DFT results

unpassivated a-HfO₂ slab without adsorbates, reaction [C4H9S]* + Ru(tmm)(CO)3 → [C4H9S]Ru(tmm)(CO)2* + CO (Ru(tmm)(CO)3 = tricarbonyl(trimethylenemethane)ruthenium) at a full inhibitor layer of butanethiol (bound by BuSH → C4H9S* + H*; 0.8 per nm²), 1.19 nm² cell / r2SCAN+rVV10 (remark: an unconfirmed saddle; one patch of a glass that a learned potential made) / r‡(Ru–S) for the reacting atoms: 3.27 Å / r‡(Ru–C) for the reacting atoms: 2.72 Å
bare TiN(100) slab, reaction [C2H5S]* + Ru(EtCp)2 → EtCp* + [C2H5S]Ru(EtCp) (Ru(EtCp)2 = bis(ethylcyclopentadienyl)ruthenium) at a full inhibitor layer of diethyl sulfide (bound by Et2S → C2H5S* + C2H5*; 2.2 per nm²), 1.78 nm² cell / r2SCAN+rVV10 (remark: an unconfirmed saddle) / r‡(Ru–S) for the reacting atoms: 2.74 Å / r‡(C–Ti) for the reacting atoms: 2.32 Å / transition-state Ru···C separation, minimum of 5 reacting pairs: 2.15 Å / transition-state Ru···C separation, maximum of 5 reacting pairs: 2.83 Å
clean Ru(0001), reaction [C2H5S2]* + Ru(tmm)(CO)3 → [C2H5S2]Ru(tmm)(CO)2* + CO (Ru(tmm)(CO)3 = tricarbonyl(trimethylenemethane)ruthenium) at a full inhibitor layer of 1,2-ethanedithiol (bound by ethanedithiol → C2H5S2* + ½ H2; 3.2 per nm²), 1.57 nm² cell / r2SCAN+rVV10 / r‡(Ru–S) for the reacting atoms: 2.48 Å / r‡(Ru–C) for the reacting atoms: 2.68 Å